{"compound": "Ti3SnO8", "space_group": "P-421m", "method": "HSE06", "computed lowest direct bandgap [eV]": 3.60, "computed band-gap energy (incl. SOC) [eV]": 3.57}
{"compound": "cubic Ba2YPaO6", "space_group": "Fm-3m, No. 225", "method": "r²SCAN", "cell volume per atom [Å^3/atom]": 17}
{"compound": "cubic Zr3GeO8", "space_group": "P-43m, No. 215", "method": "HSE06", "computed lowest direct bandgap [eV]": 5.74, "computed band-gap energy (incl. SOC) [eV]": 5.70}
{"compound": "monoclinic CaPdSi", "space_group": "P21/c, No. 14", "system": "V(Ca)^0 center, calcium-rich environment", "method": "r²SCAN", "E_form [eV]": 2.7}